Simulation summary

## ordered BaS0.25Se0.75 (R-3m)
r2SCAN results
CBM effective mass: 0.43 m0

## La2Mn3ZnSn4 (P-4m2)
PBEsol results
remark: not the ground state
E_form: -0.27 eV atom⁻¹